DFT results

Formula; Symmetry; Case; Theory; Remark; Result
GaN(10-10) (clean surface); -; "etch step *Ga + *NH2 + HF(g) → *Ga-F + NH3(g) (HF turning NH2 into NH3; once the site has reacted with 2 HF), simulation cell of 0.99 nm²"; HSE06-D3(BJ)//r²SCAN+rVV10; "not checked against measurements; a better way to the gas may need less"; desorption energy of the gas-phase product 1.93 eV
monoclinic HfO2; P21/c; Ag on Hf's site, charge -3, atom: Hf with 7 O at 1.93 to 2.33 Å, 3.9 Å from the defect; r²SCAN ΔSCF; "such values missed their lab check, which had only other elements; the frozen core may make Hf's shifts 10 to 20% too large"; "ΔBE(Hf 4f) vs. defect-free bulk -0.92 eV; initial-state contribution to the Hf 4f core-level shift relative to the perfect crystal -0.85 eV; final-state relaxation contribution to the Hf 4f BE shift from the perfect-lattice value -0.07 eV"